Simulation summary

- Cs2KNpF6 (R-3m): r2SCAN+U energy above hull 23 meV/atom, density 4.79 g/cm³
- Ni9TaAs2 (P4/mmm, No. 123): DFT-r2SCAN site moments (As) 0.06 μB
- VRb4Se4 (P42/nmc, No. 137): r2SCAN+rVV10 formation energy -1.27 eV/atom
- Mg2InGa6 (Immm): DFT-r2SCAN elastic constant (C44) 40.7 GPa, elastic constant (C55) 12.9 GPa, elastic constant (C66) 20.7 GPa
- Ag4MgLa5 (P4/mmm, No. 123): DFT-r2SCAN electrons per atom (filled shells, La 5d) 2.4, band centre from the Fermi level (filled shells, La 5d) -1.51 eV, electrons per atom (filled shells, La 4f) 0.1, band centre from the Fermi level (filled shells, La 4f) -1.29 eV, electrons per atom (filled shells, Ag 4d) 9.7, band centre from the Fermi level (filled shells, Ag 4d) -5.03 eV
- Al3AgPd4La2 (P-4m2, No. 115): DFT-r2SCAN unscreened plasma energy of free electrons 4.64 eV, least unscreened plasma energy over polarisations 3.40 eV, lowest plasmon 11.22 eV, plasmonic quality −ε1/ε2 at 633 nm 0.63, sunlight absorbed by an opaque piece 34 %, daylight through a 10 nm film 37 %
- PdCl5 (P-1, No. 2): r2SCAN+rVV10 formation energy -0.46 eV/atom
- CoK2Br6 (R-3m, No. 166): DFT-HSE06 calculated gap of one spin 2.47 eV